First-principles data

PBEsol on HSE06 geometries predicts that the Li$_{\mathrm{Mg}}$-Li$_{\mathrm{Mg}}$ complex in B1 MgO (charge -1, spin 1/2, about C2v symmetry, nucleus: Mg with 6 O at 2.04 to 2.13 Å, 2.1 Å from the atom with the most spin, mean of 2 alike) (remark: HSE06, which gave the structure, may spread the hole too far; the sign means little, as η is near 1) has an e²qQ/h for ²⁵Mg of 0.01 MHz.